Calculated properties

HSE06-D3(BJ)//r2SCAN+rVV10 run on rutile TiO2(110) slab chlorinated to 2.6 terminal Cl and 2.6 bridging Cl per square nanometer, etch step *TiCl2 + *O + HF(g) + HF(g) → *TiCl2-F + *O-H + HF(g) (HF splitting its H-F bond over TiCl2 and O, with a second HF as the proton's relay), site with four Ti–O bonds (1.83, 1.84, 1.96, 2.01 Å) and two Ti–Cl bonds (2.47, 2.50 Å) on one Ti in the starting structure, 1.15 nm² per cell (remark: not checked against measurements; a barrierless path may exist; a higher saddle may lie on the way; includes the strain of a crowded layer; sensitive to the slab's thickness; the barrier may be largely the molecule's release from another site; the saddle covers only a later part of the step) finished: Ea from the adsorbed state = 1.75 eV, ETS − E_separated reactants = 0.05 eV
GGA-PBEsol run on diamond-cubic Ge, (C(Ge) + H(i)) complex, at the measured lattice, charge -1, C3v symmetry, local vibrational mode: the highest of 4, mainly a stretch of C-H finished: ω_harm (64-site cell, 1 k-point) = 2749 cm^-1
RPBE//rev-vdW-DF2 run on decomposition of adsorbed Al(CH3CH(CH2)CH3)I2 to surface-bound Al(CH3CH(CH2)CH3)I and one I adatom on the Al-terminated (110) surface of Al3Ta (remark: this method puts whole depositions too far uphill) finished: reaction energy with each species adsorbed separately = 0.02 eV
binary-encounter-Bethe (BEB) theory on Hartree-Fock orbitals with an ωB97M-V threshold run on gaseous Zn(iPr), name: isopropylzinc (remark: not checked against measurements) finished: total EI cross section (50 eV) = 11.1 Å², total EI cross section (70 eV) = 11.6 Å², total EI cross section (100 eV) = 11.2 Å², total EI cross section (200 eV) = 9.05 Å², total EI cross section (500 eV) = 5.54 Å², total EI cross section (1000 eV) = 3.47 Å²